DFT results

Task: estimate the SCAN result for C15 V2Hf (No. 227).
Answer: density of states within about 0.2 eV of the Fermi energy 2.247 states/eV per atom

Task: estimate the rSCAN result for GaIn5P3As3 (No. 8) (remark: doubtful: it includes the strain energy of another functional's geometry).
Answer: E_form -0.39 eV per atom

Task: estimate the DFT-PBE result for Al2NP (No. 156) ([1-100] axis strained uniaxially by +1.2%) (remark: doubtful: the k-mesh, or the interpolation on it, may be too coarse; without LO-TO splitting).
Answer: highest phonon wavenumber at q = 0 (without LO–TO splitting) 631 cm-1

Task: estimate the DFT-PBE result for Sn4CuAg11 (No. 25) (+2.4% (001) biaxial strain, out-of-plane dimension fixed) (remark: doubtful: the k-mesh, or the interpolation on it, may be too coarse).
Answer: density of states within about 0.4 eV of the Fermi energy 0.264 states/eV per atom

Task: estimate the WC result for CaCdZn (Ima2).
Answer: density of states within about 0.2 eV of the Fermi energy 0.573 states/eV per atom

Task: estimate the DFT (LDA) result for ordered Sn0.5Ge0.5O2 (No. 216).
Answer: E_form -1.55 eV per atom

Task: estimate the CHGNet 0.3.0 (machine-learned potential) result for RhPt2 (P-3m1) (+1.5% biaxial strain in the (0001) plane).
Answer: softest optical mode frequency at q = 0 (negative if unstable) 42.51 cm-1

Task: estimate the DFT-HSE06 result for InAlSb2 (R3m).
Answer: calculated lowest direct band-gap energy E_dir 0.865 eV

Q: What does DFT-PBEsol give for Ag2AuSb (No. 187)?
A: The density ρ is 11.56 g cm⁻³, the average nearest-neighbor distance is 2.875 Å, the a is 3.086 Å, the cell length c is 9.306 Å and the mean Sb-site bond distance (CN = 12) is 3.065 Å.

Q: What does rigid-ion Morse (force field) give for ordered Ge0.5Si0.5O2 (No. 3) (-1.5% strain along [001], no Poisson relaxation)?
A: The energy relative to the unstrained structure is 0.635 meV atom⁻¹ and the uniaxial stress σ (positive in tension) is -0.942 GPa.

Task: estimate the GFN1-xTB (tight binding) result for ordered MoS0.5Se1.5 (No. 156) (remark: doubtful: it relaxed to a cell whose proportions differ from the given one's by over 8%).
Answer: energy difference ΔE with respect to the P-6m2 ordered configuration 7.654 meV atom⁻¹

Q: What does DFT-PBE give for B2 FeCo (Pm-3m)?
A: The E_form is -0.10 eV per atom.